Computed values

formula; space group; system; theory; remark; result; experimental value
Ag2NiSn; Pmn21, #31; (100) facet, 4.6 Å film; PET-OMat-S (machine-learned potential); -; surface formation energy 0.66 J/m^2; -
ZrNi4Zn; F-43m, #216; neutral V_Zr center, 24-atom cell; GGA-PBE; -; density of states N(E) averaged over approximately E_F ± 0.4 eV 0.757 states/eV per atom; -
BNbO4; I41/amd; neutral B vacancy, 36-atom cell; GGA-PBE; doubtful: the moment doesn't fit the electron count, so bands are partly filled on this k-mesh; "total spin moment per cell 2.849 μ_B; max. atomic spin moment m_s 0.533 μ_B"; -
Hf3Nb5C8; Amm2, #38; -; PET-MAD-S 1.6 (machine-learned potential); -; Θ_D (elastic) 627.1 K; -
chalcopyrite CdGeAs2; I-42d, #122; (110) facet, 8.6 Å film; HSE; -; calculated direct band gap 1.477 eV; bulk CdGeAs2 (I-42d): band gap 0.54 eV (298 K)
Mg2CdZn2O5; Cm; neutral O vacancy (next to 4 Mg), 30-atom cell; DFT-LDA; -; "total spin moment per cell 0.000 μ_B; max. atomic spin moment m_s 0.000 μ_B"; -
ordered GeS1.4Se0.6; P3m1, #156; Sb_Se center (site 2 of 3), 1 in 12; DFT-LDA; doubtful: it includes the strain energy of another functional's geometry; substitution energy E_sub 0.32 eV; -
MoSTe; R3m, #160; nanosheet, 2 layers; DFT-LDA; doubtful: the gap is so narrow that the bands may be crossed or inverted; calculated electronic band gap 0.08 eV; -
Ge2BiSb3Te8; Cm; -; MACE-MPA-0 (machine-learned potential); doubtful: it includes the strain energy of another functional's geometry; E_form -0.16 eV per atom; -
zinc-blende InP; F-43m; (110) surface, 10.4 Å film; HSE06@PBE; -; EA 3.94 eV; electron affinity 4.38 eV (single crystal, (110) face, photoelectric threshold minus gap)
rock-salt NbC; Fm-3m, #225; (001) facet, 13.4 Å film; GGA-PBE; -; "nearest-neighbor distance averaged over all atoms 2.183 Å; vertical distance between the film's topmost and bottommost nuclei 11.30 Å; shortest interatomic distance 2.075 Å"; -
Ga3AsSb2; Imm2, #44; (010) facet, 12.9 Å film; DFT-LDA; -; EA 4.54 eV; -